Ag2Al2S3Te (C2), +1.6% [001] uniaxial strain, lateral dimensions fixed
functional: GW (G0W0@HSE06)
calculated minimum direct energy gap: 3.036 eV

LaRuPbSi (P21/m), uniaxially strained by -1% along [010]
functional: HSE06
calculated bandgap energy: 0.0 eV

FePt6Ag (P4/mmm)
functional: PBEsol
E_f: -0.1 eV atom⁻¹

ordered Sn0.25Si0.75Pb2 (P3m1)
functional: LDA
density of states within about 0.4 eV of the Fermi energy: 0.520 states/eV per atom

Heusler FeCo2Ge (Fm-3m), +1% biaxial strain in the (001) plane
functional: r²SCAN
density of states within about 0.2 eV of the Fermi energy: 0.155 states/eV per atom
mean Fermi speed: 9.756 10⁵ m/s
spin polarization near E_F: 95.48 %
largest local magnetic moment (spin contribution): 3.106 μ_B
E(ε) − E(0): 1.918 meV/atom
mean in-plane stress σ_∥ (positive = tensile): 2.784 GPa

Nb3Co2NiSi3 (P3m1), uniaxially strained by +1% along [0001]
functional: PBEsol
density of states within about 0.2 eV of the Fermi energy: 0.448 states/eV per atom
E(ε) − E(0): 0.578 meV/atom
axial stress under uniaxial loading (tensile positive): 1.705 GPa

Sc2CoNiZn2 (Pmma)
functional: TPSS
remark: doubtful: it includes the strain energy of another functional's geometry
E_f: -0.4 eV atom⁻¹

YS2 (C2/m), same cell size and shape as LuS2
functional: r²SCAN
polycrystalline shear modulus in the Voigt-Reuss-Hill approximation: 35.25 GPa
E_Hill: 94.21 GPa
Hill-averaged Poisson ratio: 0.337
longitudinal sound velocity v_l (polycrystalline): 6.037 km/s
transverse elastic wave velocity in the polycrystal: 2.997 km/s